{"formula": "monoclinic hafnium oxide", "sg": "P21/c", "case": "defect pair of a titanium-for-hafnium substitution and a nitrogen-for-oxygen substitution, charge +2, spin 1/2, on the O site with 3 Hf at a mean 2.08 Å, about C1 symmetry, nucleus: O with 1 Ti at 1.93 Å and 2 Hf at 2.13 to 2.20 Å, 2.46 Å from the atom with the most spin", "xc": "r2SCAN on HSE06 geometries", "¹⁷O CQ [MHz]": -1.68, "Voronoi spin population of the atom [electrons]": 0.063}
{"formula": "Zn4SeS3", "sg": "P-43m", "case": "bismuth-for-zinc substitution, ordered phase of the alloy", "xc": "HSE06", "PL band width W(300 K) for hole capture by the 0 state [eV]": 0.43}
{"formula": "Rh", "sg": "Fm-3m", "case": "cleavage through a sheet of interstitial H in the (111) plane, 15.99 H per nm² or 1 per primitive cell of the plane, neutral cell, cut between atomic planes 2.19 Å apart, with H in the crystal before cleaving", "xc": "r2SCAN", "H Bader charge [e]": -0.08, "d_min(H-Rh) [angstrom]": 1.97, "out-of-plane expansion at the sheet [angstrom]": 0.26}
{"formula": "zincblende gallium arsenide", "case": "defect pair of a vacancy on the arsenic sublattice and a selenium-for-arsenic substitution, total magnetic moment 1 μB for q = -1 and 0 μB for q = -2, metastable configuration at q = -1", "xc": "DD-r2SCAN", "remark": "one charge is never the lowest (negative U); the same atoms are lower as another defect; it has rearranged away from the named sites", "charge-state transition level (2-/-) referenced to the VBM [eV]": 0.61, "charge-state transition level (2-/-) under the CBM [eV]": 0.74}
{"formula": "amorphous indium-zinc oxide (2:1 In:Zn)", "case": "O atom (bonded to 4 In; 3.27 Å from the defect) at an O vacancy with one H 3.3 Å away (charge -1; as H on metal; the missing O was bonded to 3 In and 1 Zn; the metals nearest to the vacant site are In at 1.8 Å, In at 1.9 Å, In at 2.0 Å, In at 3.4 Å and In at 3.5 Å)", "xc": "HSE06 on r2SCAN geometries", "remark": "such values missed their lab check; a learned potential made the glass; metals trap two of the electrons, and in HSE06 such forms are almost never as stable as charge +1", "C_Q(¹⁷O) [MHz]": 3.29}
{"formula": "α-cristobalite SiO2(101) with 4.9 single silanols per nm²", "case": "band of the bend of OH bonded to Hf (one mode per cell) at the reacting site after the step Hf-O-H* + Ti(OMe)4 → Hf-O-Ti(OMe)3* + MeOH (earlier: HfCl4 binds at O-H and loses Cl as HCl, then H2O replaces the grafted group's Cl with OH, releasing HCl (three times)), 1.6 nm² cell", "xc": "r2SCAN+rVV10", "remark": "the product may have lower forms; less sure, as it couples to atoms that were held", "portion of the band attributable to the stated motion [%]": 74}
{"formula": "amorphous indium-zinc oxide (1:2 In:Zn)", "case": "O atom (bonded to 1 In and 3 Zn at 1.93 to 2.20 Å), sample 7, generated by quenching, no defect introduced", "xc": "r2SCAN with semicore states", "remark": "such values missed their lab check; a learned potential made the glass", "C_Q(¹⁷O) [MHz]": 1.15}
{"formula": "reaction TiCp2* → Ti(Cp)* + (Cp)* on Si/Ti-terminated Ti5Si3(0001)", "xc": "optB88-vdW//rev-vdW-DF2", "remark": "this method puts whole depositions too far uphill; the program warned about an electronic state", "reaction energy with each species adsorbed separately [eV]": -0.25}
{"formula": "EtOH adsorbed on fluorinated α-Al2O3(1-102), with 8.2 terminal F and 8.2 bridging F per nm²", "case": "coverage 0.82 per nm², intact", "xc": "r2SCAN+rVV10", "remark": "not checked against measurements; the surface is metastable, as it has a lower form; a bond of the surface opens", "ΔE_ads (negative means binding) [eV]": -2.35}
{"formula": "zinc-blende SiGe", "sg": "F-43m", "case": "Ni on Si's site, an ordered alloy, charge -2, spin 1, about C3v symmetry, nucleus: Si with 4 Ge at 2.38 to 2.41 Å, 4.02 Å from the atom with the most spin, mean of 3 alike", "xc": "DD-PBE0 on HSE06 geometries", "Voronoi spin population of the atom [electrons]": 0.005}
{"formula": "Zr diffusion along the (10-12)[1-210] symmetric tilt grain boundary in hcp Ru", "xc": "r2SCAN", "remark": "this method missed its lab check", "ΔE_sub of Zr relative to the most stable Zr state there [eV]": 0.00, "energy of substitutional Zr paired with an Ru-site vacancy, relative to the lowest-energy Zr state there [eV]": 1.22}
{"formula": "diamond cubic silicon", "case": "sulfur at a substitutional site, charge +1, spin 1/2, about Td symmetry, nucleus: Si with 4 Si at 2.35 to 2.37 Å, 3.77 Å from the atom with the most spin, mean of 12 alike", "xc": "HSE06", "remark": "the isotropic part lacks core polarization", "²⁹Si a_iso [MHz]": -10.5, "anisotropic part b of the silicon-29 hyperfine interaction (where A∥ = a + 2b) [MHz]": -0.65}
{"formula": "amorphous indium-gallium oxide (2:1 In:Ga)", "case": "O atom (neighbours In at 2.07 Å (which has 5 O), In at 2.08 Å (5 O), In at 2.11 Å (6 O)), non-defective cell, melt-quench realization 6, spectrum broadened by 1 eV, photon energies calibrated using the experimental ZnO peak", "xc": "LAK with a full core hole on r2SCAN geometries", "remark": "not checked against measurements; a learned potential made the glass", "peak absorption cross section at the oxygen K edge (1st peak out of 5) [Mb]": 1.24, "σ_peak (O K-edge, 2nd of 5 peaks) [Mb]": 0.53, "O K-edge NEXAFS cross section at the 3rd of 5 maxima [Mb]": 0.64, "O K-edge absorption cross section at the 4th of 5 peaks [Mb]": 0.44, "O K-edge absorption cross section at the 5th of 5 peaks [Mb]": 0.45}
{"formula": "isolated B atom on free-standing 1L h-BN with a hexagonal six-atom pore whose 6 rim atoms are each bonded to one H", "case": "saddle-point configuration for penetration", "xc": "r2SCAN+rVV10", "remark": "bonds of the sheet break open; changing places with one of the sheet's atoms may be far easier", "distance from the midplane of the sheet [angstrom]": 1.08, "q_Bader(B) [e]": 0.79, "μ_B (PAW sphere) [μ_B]": 0.18, "closest B···H contact distance between guest and sheet [angstrom]": 1.26, "closest B···N contact distance between guest and sheet [angstrom]": 1.53, "shortest distance from the guest B to the sheet's B [Å]": 1.68}
{"formula": "amorphous In-Ga-Zn oxide (In:Ga:Zn = 4:2:3)", "case": "In atom (with a share of the trapped electrons; neighbours O at 2.10, 2.22, 2.24, 2.37 and 2.45 Å; nearest metal In at 2.82 Å; 2.13 Å from the defect) at an O vacancy holding one H (charge -1; as H on metal; the missing O was bonded to 2 In and 2 Zn; nearest metals In at 1.7 Å, In at 2.1 Å, Zn at 2.3 Å, Zn at 2.3 Å and In at 3.2 Å)", "xc": "LAK on r2SCAN geometries", "remark": "such values missed their lab check, which had only other elements; a learned potential made the glass; metals trap two of the electrons, and in HSE06 such forms are almost never as stable as charge +1", "¹¹⁵In quadrupole coupling C_Q (eQV_zz/h) [MHz]": -260, "ηQ": 0.71}
{"formula": "amorphous In-Zn oxide (In:Zn = 5:1)", "case": "H atom (neighbours In at 1.85 Å (which has 4 O), In at 2.12 Å (5 O), In at 2.25 Å (5 O); nearest O at 2.56 and 2.58 Å) at an O vacancy holding two H (charge 0; as two H on metals; the missing O was bonded to 3 In; nearest metals In at 2.0 Å, In at 2.1 Å, In at 2.2 Å, In at 3.3 Å and Zn at 3.3 Å)", "xc": "LAK on r2SCAN geometries", "remark": "such values missed their lab check, which had only other elements; a learned potential made the glass", "²H quadrupole coupling constant C_Q [MHz]": 0.054, "ηQ": 0.38}
{"formula": "aluminum antimonide (AlSb)", "sg": "F-43m", "case": "recoil event initiated on the aluminum sublattice, T = 0 K, N = 144 atoms, CN = 4 (Sb), PKA direction [-1 1 0.2], 43° off the PKA→Sb bond vector, impact parameter b = 0.6 Å to Al 4.3 Å ahead", "xc": "r2SCAN molecular dynamics", "remark": "not checked against measurements; from the kinematics of one head-on collision with a free atom", "lowest Xe ion impact energy that can deliver the threshold recoil for any residual damage [eV]": 16.8, "threshold electron energy for any lasting knock-on damage [keV]": 106}
{"formula": "ruthenium aluminide (RuAl)", "sg": "Pm-3m", "case": "random distribution of Pt on the Ru sublattice, 11.8 defects per 100 lattice sites, i.e. 24% of the Ru sublattice, static lattice, directionally averaged", "xc": "r2SCAN + Kubo-Greenwood on PBEsol geometries", "residual electrical resistivity [uOhm cm]": 13.6, "ratio of residual resistivity ρ0 to defect content [μΩ cm per % of sites]": 1.2}
{"formula": "wurtzite AlN", "sg": "P63mc", "case": "Co on Al's site, charge +1, spin 5/2, about C3v symmetry, nucleus: Al with 4 N at 1.89 Å, 4.99 Å from the atom with the most spin", "xc": "PBEsol on HSE06 geometries", "quadrupole coupling constant CQ(²⁷Al) [MHz]": 0.86, "Voronoi spin population of the atom [electrons]": 0.001}
{"formula": "amorphous In-Ga-Zn-O (In:Ga:Zn = 3:1:1)", "case": "O atom (bonded to 1 In and 2 Ga; to 2 In and 2 Ga without the defect; 3.22 Å from the defect) at an O vacancy with one H 2.7 Å away (charge -1; as H on metal; the missing O was bonded to 2 In and 1 Ga; the metals nearest to the vacant site are In at 1.5 Å, Ga at 1.7 Å, In at 2.9 Å, Zn at 3.2 Å and In at 3.3 Å)", "xc": "HSE06 on r2SCAN geometries", "remark": "such values missed their lab check; a learned potential made the glass; metals trap two of the electrons, and in HSE06 such forms are almost never as stable as charge +1; includes a lasting rearrangement of the glass", "C_Q(¹⁷O) [MHz]": 5.00}
{"formula": "a free-standing (111) film of 6 cation layers cut from brookite (Pbca) TiO2", "case": "indexed on a 9.2 × 5.4 × 5.1 Å cell, bare", "xc": "r2SCAN+rVV10", "remark": "not checked against measurements", "average bond length of 2-fold coordinated surface O [angstrom]": 1.83, "average Bader charge of surface O_2c [e]": -1.06, "average bond length of 3-fold coordinated surface O [angstrom]": 1.97, "average Bader charge of surface O_3c [e]": -1.19}
{"formula": "bare Ir(111)", "case": "ordered monolayer of the thiol C11H22S (R-SH → RS* + ½ H2, R = undec-10-enyl), 3.93 molecules per nm², 1 per cell", "xc": "BEEF-vdW on rev-vdW-DF2 geometries", "remark": "not checked against measurements", "WF of the uncoated surface [eV]": 5.72}
{"formula": "TiN(001)/P4mm-PbZr0.5Ti0.5O3(001)/TiN(001) capacitor under short-circuit boundary conditions", "case": "17 cation planes thick, ending in (Zr,Ti)O2, ordered alloy, rock-salt TiN strained to fit the film, abrupt single-domain model", "xc": "RPBE on r2SCAN+rVV10 geometries", "remark": "not checked against measurements; the electrode is strained by up to 5.5%; carriers spilled into the film in r2SCAN+rVV10, so barriers and fields reflect a pinned band edge, not the interface", "electric field across the film thickness (negative when opposing the polarisation) [MV/cm]": -1.6}
{"formula": "cobalt (Co)", "sg": "Fm-3m", "case": "pair of substitutional titanium (replacing cobalt) and interstitial nitrogen atoms, supercell of 108 sites, pair distance 3.08 Å, 3 shared host neighbours, N with 6 neighbouring Co", "xc": "PBEsol on rescaled r2SCAN geometries", "remark": "not checked against measurements", "E_bind (> 0 attractive, < 0 repulsive) [eV]": 0.086}
{"formula": "O interstitial near the amorphous HfO2/amorphous SiO2 interface", "case": "5.3 Å from interface 1 in a-HfO2, bonded to 2 O for q = +2 and to 3 Hf for q = -2", "xc": "HSE06", "remark": "one site in one model; a metastable level; the glass itself may hold the carrier; the defect moves or rebonds away from this site; not converged with the cell's size; this method missed its lab check; includes rebonding", "charge transition level above the a-HfO2 VBM for +1 → 0, at the fixed geometry of the initial charge state [eV]": 2.70, "structural relaxation energy after vertical charging, q = +1 to q = 0 [eV]": 1.76, "charge transition level above the a-HfO2 VBM for 0 → +1, at the fixed geometry of the initial charge state [eV]": -0.12, "structural relaxation energy after vertical charging, q = 0 to q = +1 [eV]": 1.06, "configuration-coordinate difference ΔQ between the +1 and 0 charge states [amu^½ Å]": 19.8}
{"formula": "Ru-Al compound Ru2Al3", "sg": "I4/mmm", "case": "titanium-for-ruthenium substitution", "xc": "RPBE on r2SCAN geometries", "remark": "not checked against measurements", "Ti impurity formation energy, referenced to bulk Ti and bulk Ru [eV]": 0.94}
{"formula": "orthorhombic Pmc2₁ MgZnO2 with Hf at 1.3×10²¹ cm⁻³ on 6.25% of Mg sites", "case": "long-range-ordered alloy, regularly spaced neutral dopants, constrained to the pristine r2SCAN cell, no SO coupling", "xc": "r2SCAN", "remark": "not checked against measurements", "impurity scattering potential for electrons (rms matrix element times cell volume) at q = 0.74 Å⁻¹ and 1.26 eV from the conduction band edge [eV Å³]": 57}
{"formula": "h-boron nitride", "sg": "P63/mmc", "case": "defect pair of a silicon-for-boron substitution and antisite boron on the nitrogen sublattice, at the measured lattice, charge 0, spin 1/2, about Cs symmetry, nucleus: N with 3 B at 1.44 to 1.45 Å, 2.92 Å from the atom with the most spin, mean of 2 alike", "xc": "r2SCAN on HSE06 geometries", "¹⁴N NQCC [MHz]": -0.05, "Voronoi spin population of the atom [electrons]": 0.036}
{"formula": "amorphous In-Ga-Zn oxide (In:Ga:Zn = 3:2:1)", "case": "Zn atom (neighbours O at 1.92, 1.92, 2.03 and 2.23 Å; nearest metal In at 3.08 Å; 2.61 Å from the defect) at an O vacancy (charge +2; the missing O was bonded to 1 In, 1 Ga and 2 Zn; nearest metals In at 2.2 Å, Zn at 2.3 Å, Ga at 2.5 Å, Zn at 2.6 Å and In at 3.6 Å)", "xc": "LAK on r2SCAN geometries", "remark": "such values missed their lab check; a learned potential made the glass; includes a lasting rearrangement of the glass", "⁶⁷Zn C_Q [MHz]": 43.7, "ηQ": 0.69}
{"formula": "amorphous gallium-zinc oxide (1:5 Ga:Zn)", "case": "O atom (bonded to 4 Zn; 2.67 Å from the defect) at an O vacancy holding one H (charge -1; as H on metal; the missing O was bonded to 1 Ga and 3 Zn; nearest metals Ga at 1.6 Å, Zn at 1.8 Å, Zn at 2.1 Å, Zn at 2.7 Å and Ga at 3.2 Å)", "xc": "LAK on r2SCAN geometries", "remark": "such values missed their lab check; a learned potential made the glass; metals trap two of the electrons, and in HSE06 such forms are almost never as stable as charge +1", "C_Q(¹⁷O) [MHz]": -2.87}
{"formula": "hexagonal lanthanum oxide", "case": "defect pair of a hafnium-for-lanthanum substitution and a fluorine-for-oxygen substitution, charge -1, spin 1/2, on the O site with 6 La at a mean 2.73 Å, about C1 symmetry, nucleus: La with 7 O at 2.32 to 2.79 Å, 6.68 Å from the atom with the most spin", "xc": "PBEsol on HSE06 geometries", "remark": "the cell is far too small for this state; the isotropic part lacks core polarization", "isotropic hyperfine constant a_iso of ¹³⁹La [MHz]": 23.8, "b(¹³⁹La) (A∥ = a_iso + 2b) [MHz]": -0.37}
{"formula": "tantalum aluminum carbide Ta2AlC", "sg": "P63/mmc", "case": "iridium diffusion via vacancies, Al-site substitutional–vacancy pair, vacancy also on the Al site", "xc": "optB86b-vdW on r2SCAN geometries", "remark": "not checked against measurements; activation energies built on it missed their lab check", "Em in the (001) plane [eV]": 0.82, "energy of the highest solute–vacancy exchange transition state above the lowest-energy solute–vacancy pair [eV]": 0.82}